r2SCAN run on InGaPSb (R3m), +3.6% uniaxial strain along [0001] finished: unit cell dimension a = 4.222 angstrom, c-axis lattice parameter = 43.47 angstrom, calculated density = 5.009 g/cm^3, nearest-neighbor distance averaged over all atoms = 2.599 angstrom, shortest Ga–X distance (X in the first shell) = 2.540 angstrom, longest Ga–X distance (X = first-shell neighbor) = 2.729 angstrom
r2SCAN run on BaSrSe₂O₆ (R3̄) finished: unit cell dimension a = 5.862 angstrom, c-axis lattice parameter = 18.12 angstrom, calculated density = 4.424 g/cm^3, nearest-neighbor distance averaged over all atoms = 1.895 angstrom, shortest Ba–X distance (X in the first shell) = 2.799 angstrom, longest Ba–X distance (X = first-shell neighbor) = 2.799 angstrom